Within r2SCAN, Mn impurity in the Σ5 (001) twist GB of fcc Cu (replacing Cu at the most compressed boundary site, coverage of one solute atom per 0.64 nm²) (remark: this method missed its lab check) is found to have a ΔE_seg (bulk Cu substitutional reference, negative = exothermic segregation) of 0.05 eV.